DFT results

α-Al2O3(1-102) fluorinated to 8.2 terminal F plus 8.2 bridging F per nm², surface F atom (bonded to 2 Al; 0.1 Å below the adsorbate-free surface's top heavy atom) beside reacted HfCl4 (split into Cl3Hf (on F) and Cl (on Al)), coverage 0.82 per nm² by r2SCAN+rVV10 (remark: the surface is metastable, as it has a lower form; other products may be lower) => shortest F–Al bond length 1.77 Å, longest F–Al bond 1.78 Å